crystal & case & theory & remark & net s spin on the atom (in its PAW sphere) [electrons] & net p spin on the atom (in its PAW sphere) [electrons] & net d spin on the atom (in its PAW sphere) [electrons] \\
\hline
amorphous InGaZnO4 of low density (5.24 g/cm³) & In atom (neighbours O at 2.03, 2.14 and 2.27 Å; H at 1.94 Å; nearest metal In at 2.99 Å; 1.79 Å from the defect) at an O vacancy holding one H (charge 0; as H on metal; the missing O was bonded to 2 In and 2 Zn; nearest metals In at 1.8 Å, In at 2.2 Å, Zn at 2.3 Å, Zn at 2.5 Å and Ga at 4.0 Å) & LAK on r2SCAN geometries & a learned potential made the glass; this form is never the stable one in HSE06 & 0.029 & 0.015 & 0.004 \\